Crystal  Theory  Remark  Electronic dielectric constant  Static dielectric constant
a-Si0.64Mg0.36O1.017N0.415  r2SCAN+rVV10  a learned potential made the glass  2.93  7.63
a-Si0.72Zr0.21Al0.07O0.405N1.04  r2SCAN+rVV10  a learned potential made the glass  4.35  11.6
amorphous 78.7ZnO-14.9SiO2-6.4In2O3 (mol%)  r2SCAN+rVV10  a learned potential made the glass  3.81  11.4
a-Zr0.73Hf0.27O0.819N0.787  r2SCAN+rVV10  a learned potential made the glass  6.31  33.4
a-Hf0.85Zr0.09Sc0.06O0.788N0.788  r2SCAN+rVV10  a learned potential made the glass  6.21  27.7
a-Si0.72Ca0.17Y0.11O0.562N0.809  r2SCAN+rVV10  a learned potential made the glass  3.60  10.9
a-As29Ge16Si13Te42  r2SCAN+rVV10  a learned potential made the glass  12.3  19.5
amorphous 75.1SiO2-10.5Al2O3-14.4ZrO2 (mol%)  r2SCAN+rVV10  a learned potential made the glass; the cells have voids  2.45  5.81
amorphous Si70B30 oxynitride with 31% N  r2SCAN+rVV10  a learned potential made the glass  2.62  4.72
amorphous Si53La30Hf17 oxide  r2SCAN+rVV10  a learned potential made the glass  3.11  12.2
amorphous 64SiO2-24ZnO-12TiO2 (mol%)  r2SCAN+rVV10  a learned potential made the glass  2.63  6.57
a-Si0.77Ca0.23O1.332N0.292  r2SCAN+rVV10  a learned potential made the glass  2.67  7.11